When Ga substituting for Pt in PtPd3Al3Si (R3) (1 in 4) is calculated with MACE-MPA-0 (machine-learned potential), the substitution energy is 2.61 eV.
When Sb_Si (site 1 of 2) in Ti2NbSi2C5 (P3m1, no. 156) (sublattice concentration 1/8) is calculated with r2SCAN+SOC, the substitution energy is 2.80 eV.
We ran LDA on Pt substituting for Rh in RhTaO4 (P2/c) (1 in 4) (remark: doubtful: it includes the strain energy of another functional's geometry) and found that its substitution energy is 1.66 eV.
When As_S (site 3 of 3) in CuLa3SiS7 (P6_3, no. 173) (sublattice concentration 1/28) is calculated with r²SCAN, the substitution energy is 2.82 eV.
When Ca substituting for Ir in MoIr3 (P63/mmc) (1 in 18) is calculated with PBEsol, the substitution energy is 2.78 eV.
We ran r2SCAN+rVV10 on Y substituting for Sr in SrCaBi6 (P4/mmm) (1 in 4) and found that its substitution energy is 0.38 eV.
When Li substituting for Bi in skippenite (Bi2Se2Te) (R-3m) (1 in 14) is calculated with PET-OMat-S+D3(BJ) (machine-learned potential), the substitution energy is -0.40 eV.
When Y_Pd in pyrite-type palladium pernitride (sublattice concentration 1/8) is calculated with SG4 (remark: doubtful), the substitution energy is -3.01 eV.
When Sb_Si (4-fold site) in NiZr2Si2 (C2/m, no. 12) (sublattice concentration 1/12) is calculated with r2SCAN+rVV10, the substitution energy is 1.14 eV.
We ran PBEsol on Si substituting for In in Ti3InN (C2/m) (1 in 6) and found that its substitution energy is -0.88 eV.
When Mo_Zr (site 2 of 2) in AuZr4C2As (P-6m2, no. 187) (sublattice concentration 1/16) is calculated with PET-OMAD-S (machine-learned potential), the substitution energy is 1.30 eV.
We ran PBEsol on Ge_Sn in D019 SnTi3 (P6_3/mmc, no. 194) (sublattice concentration 1/6) and found that its substitution energy is -0.32 eV.